Computed values

crystal & system & theory & net Bader charge of the adsorbate [e] & adsorption-induced work function change [eV] & highest harmonic vibrational frequency of the adsorbate [1/cm] \\
\hline
HCO on Cp-precovered Ru(101̄5) (1.8 Cp/nm²) & 1.69 nm² surface supercell & rev-vdW-DF2 & -0.84 & 0.02 & 1832 \\
H₂O on the hfac-covered Rh(111) surface (1.3 hfac nm⁻²) & 1.57 nm² cell, hfac: hexafluoroacetylacetonate & rev-vdW-DF2 & 0.13 & -0.18 & 3510 \\